Computed values

| Crystal | Symmetry | Case | Method | Remark | Total magnetic moment per cell [μB] | Largest on-site spin moment [μB] |
|---|---|---|---|---|---|---|
| ordered Hf₁.₅Zr₁.₅N₂O₃ | Cm, no. 8 | Si on the N site (site 4 of 4), 1 in 8 | DFT (PBE) | doubtful: the moment doesn't fit the electron count, so bands are partly filled on this k-mesh | 0.520 | 0.033 |
| triclinic KIO₃ | - | Si on the I site (site 4 of 4), 25% Si | DFT (PBEsol) | - | 0.901 | 0.154 |